Compound & Case & Method & Remark & Quadrupole coupling eQVzz/h of ⁹Be [MHz] \\
\hline
4H-carborundum & beryllium-scandium pair (Be$_\text{Si}$–Sc$_\text{Si}$), 4H polytype, charge 0, spin 1/2, on the quasi-cubic site of Si and the quasi-cubic site of Si, about C1 symmetry, nucleus: Be with 4 C at 1.76 to 1.91 Å, part of the defect, 1.91 Å from the atom with the most spin & r2SCAN on HSE06 geometries & the sign means little, as η is near 1 & 1.43 \\